DFT results

We ran r2SCAN on HfSi [#63] and found that its average partial charge on hafnium by Bader partitioning is 1.34 e and its average partial charge on silicon by Bader partitioning is -1.34 e.
When LiRhO2 [Fd-3m] is calculated with r2SCAN+SOC, the valence-band spin-splitting energy is 0.00 meV, the valence-band spin-splitting constant is 0.00 eV Å, the spin-orbit-induced spin splitting in the conduction band is 0.00 meV and the linear spin-splitting coefficient of the conduction band is 0.00 eV Å.
When CaSbO₂I [#63] is calculated with r2SCAN, the ΔE_hull is 0.0 meV atom⁻¹, the cohesive energy (E_coh) is 4.33 eV atom⁻¹, the theoretical density is 5.17 g/cm³ and the SOC-corrected formation energy is -2.008 eV atom⁻¹.
We ran r2SCAN on WMo₂Si₆ [#21] and found that its E_form is -0.4 eV atom⁻¹.
When Ba₂ScZn₃Sn₄ [#115] is calculated with r2SCAN, the NN Zn–Sn separation is 2.75 angstrom, the NN Sc–Sn separation is 2.89 angstrom and the NN Ba–Zn separation is 3.64 angstrom.
We ran r2SCAN+rVV10 on BaAlBi₂ [#129] and found that its NN Al–Bi separation is 2.60 angstrom and its NN Ba–Bi separation is 3.50 angstrom.
We ran r2SCAN on V₆IrAl [#200] and found that its imaginary part of the interband dielectric function at 3 eV is 18 and its imaginary part of the interband dielectric function at 5 eV is 11.
We ran r2SCAN on epsilon-Ag3Sn [Pmmn] and found that its closest Ag–Ag contact distance is 2.94 angstrom and its NN Ag–Sn separation is 2.97 angstrom.
We ran r2SCAN+rVV10 on BaBiP [#63] and found that its number of 3p electrons per phosphorus atom in filled states is 4.1 and its occupied P 3p band center relative to the Fermi level is -2.82 eV.
We ran r2SCAN on Y6BiO12 [R-3] and found that its NN Bi–O separation is 2.10 angstrom and its NN Y–O separation is 2.24 angstrom.
When double perovskite Sr₂SmSbO₆ is calculated with r2SCAN, the effective mass of electrons is 0.47 mₑ.
When SrCa7Mn6Al2O20 [P1] is calculated with r2SCAN+U, the E_form is -2.8 eV atom⁻¹.